{"compound": "wurtzite GaN", "space_group": "P63mc", "system": "Ca on Ga's site next to S on N's site, charge +1, spin 1/2, about Cs symmetry, nucleus: Ca with 4 N at 2.18 to 2.53 Å and 1 S at 2.53 Å, part of the defect, 2.22 Å from the atom with the most spin", "method": "HSE", "⁴³Ca nuclear quadrupole coupling constant [MHz]": 3.64, "η": 0.16, "N↑ − N↓ in the atom's Voronoi cell [electrons]": 0.040, "local s-channel spin population (PAW-sphere projection) [electrons]": 0.003, "p-orbital spin population in the atom's PAW sphere [electrons]": 0.013, "d-orbital spin population in the atom's PAW sphere [electrons]": 0.025}
{"compound": "β-Ga2O3", "system": "Cl_O–Ca_Ga complex, charge +2, spin 1, on the Ga site with 4 O at a mean 1.84 Å and the O site with 3 Ga at a mean 1.91 Å, about C1 symmetry, nucleus: Ca with 6 O at 2.11 to 2.58 Å and 1 Cl at 2.60 Å, part of the defect, 2.18 Å from the atom with the most spin", "method": "HSE", "⁴³Ca nuclear quadrupole coupling constant [MHz]": -3.70, "η": 0.59, "N↑ − N↓ in the atom's Voronoi cell [electrons]": 0.010, "local s-channel spin population (PAW-sphere projection) [electrons]": 0.002, "p-orbital spin population in the atom's PAW sphere [electrons]": 0.004, "d-orbital spin population in the atom's PAW sphere [electrons]": 0.005}
{"compound": "corundum (Al2O3)", "system": "Zr_Al–Ca_Al complex, charge +1, spin 1/2, about C1 symmetry, nucleus: Ca with 6 O at 2.06 to 2.40 Å, part of the defect, 4.08 Å from the atom with the most spin", "method": "r²SCAN on HSE06 geometries", "⁴³Ca nuclear quadrupole coupling constant [MHz]": -5.80, "N↑ − N↓ in the atom's Voronoi cell [electrons]": 0.016}
{"compound": "monoclinic HfO2", "system": "Nb_Hf–Ca_Hf complex, charge -2, spin 1/2, about C1 symmetry, nucleus: Ca with 7 O at 2.21 to 2.41 Å, part of the defect, 3.26 Å from the atom with the most spin", "method": "HSE", "⁴³Ca nuclear quadrupole coupling constant [MHz]": -1.52, "η": 0.88, "N↑ − N↓ in the atom's Voronoi cell [electrons]": 0.000}